First-principles data

Task: estimate the transition-state theory on r2SCAN+rVV10 (no better than guessing on published processes) result for the initial uptake of bis(2,4-dimethylpentadienyl)ruthenium after the inhibitor (dimethylamino)trimethylsilane (100 Pa; a layer with a one-molecule gap in each cell wherever it stays) on bare Ru(0001) against amorphous Si3N4 having 4.3 NH2 and 4.3 NH sites per nm² (gas-phase precursor at a pressure of 10 Pa) (remark: this method missed its lab check on sticking probabilities; first steps on ideal surfaces, not a film's selectivity; one patch of a glass that a learned potential made; the slab has a lower form; this approach missed its lab check on selectivity; uptake on Ru(0001) may be too high).
Answer: log10[uptake rate on Ru(0001) / uptake rate on Si3N4] at 150 °C 13.4, log10[uptake rate on Ru(0001) / uptake rate on Si3N4] at 250 °C 10.5 and log10[uptake rate on Ru(0001) / uptake rate on Si3N4] at 350 °C 8.7

Q: What does r2SCAN meta-GGA give for an O atom (bonded to 1 In and 2 Ga; 3.91 Å from the defect) at an O vacancy holding one H (charge +1; as H on metal; the missing O was bonded to 2 In and 1 Ga; nearest metals Ga at 1.7 Å, In at 2.1 Å, Zn at 3.3 Å, In at 3.4 Å and In at 3.6 Å) in amorphous InGaZnO4 of low density (4.75 g/cm³) (remark: not checked against measurements; a learned potential made the glass; includes a lasting rearrangement of the glass; without the cell's charged background, about 0.2 eV higher per unit of positive charge; with the core hole its sign may differ)?
A: The O 1s XPS binding energy shift (initial-state approximation) referenced to the mean of all O sites in the defect-free film is -0.33 eV and the O 1s BE shift (initial state only, same atom, defective minus pristine) is -0.30 eV.

Q: What does PBE0-D3(BJ)//ωB97X-D3(BJ) give for bond scission in a free P(CF3)3 molecule to form P(CF3)2 and CF3 (remark: not checked against measurements)?
A: The 0 K bond dissociation energy is 2.76 eV.

Q: What does r2SCAN+rVV10 give for the etch step *HfF + HF(g) → *HfF-F + H (on 1 O) (HF splitting its H-F bond; once the site has reacted with 1 HF) on adsorbate-free m-HfO2(001) (in-plane supercell area: 1.06 nm2) (remark: not checked against measurements; the surface is metastable, as it has a lower form)?
A: The E_ads before reaction (negative = bound) is -0.36 eV and the ΔE from the separated reactants to the product is -2.65 eV.